Computed values

According to PBE+U, Na2CaV2O7 (I4/mmm) has a unit cell dimension a of 3.855 Å and a lattice parameter c of 19.15 Å.
According to RPBE, TaNbSe3 (P21/m) (+3% uniaxial deformation along [010]) has an electronic density of states near the Fermi level (within about 0.2 eV) of 0.433 states/eV per atom.